r2SCAN meta-GGA run on orthorhombic YNiGe3 in Cmmm, No. 65 finished: maximum ρλ over the transport axes = 53.0 ×10⁻¹⁶ Ω m²
r2SCAN meta-GGA run on La2Ni15Au2 in R-3m finished: maximum ρλ over the transport axes = 16.5 ×10⁻¹⁶ Ω m², spin polarization P of the electric current = 50 %
r2SCAN meta-GGA run on orthorhombic CoPdGe2 in Pmc2_1, No. 26 finished: maximum ρλ over the transport axes = 82.5 ×10⁻¹⁶ Ω m²
r2SCAN meta-GGA run on orthorhombic IrCu4Zn in Cmmm, No. 65 finished: maximum ρλ over the transport axes = 12.0 ×10⁻¹⁶ Ω m²